First-principles data

crystal, symmetry, case, theory, remark, result
Ti-Ni compound Ti3Ni4, R-3, -, DFT-PBEsol, -, N(E) within ~0.4 eV of E_F 0.886 states/eV per atom
Sc-Mn-Rh compound Sc2MnRh3, P-3m1, -, DFT-PBEsol, -, calculated bandgap 0.0 eV
In3NP2 (110), Cmc21, d_slab = 11.5 Å, r²SCAN+D3(BJ)+SOC, -, VBM depth below vacuum 5.4 eV
BaSrIrO4 (barium strontium iridium oxide), Cmcm, -, DFT-r2SCAN, doubtful: the cell and its end members may not have kept one structure, formation energy referenced to the I4/mmm phases of Ba2IrO4 and Sr2IrO4 12.87 meV atom⁻¹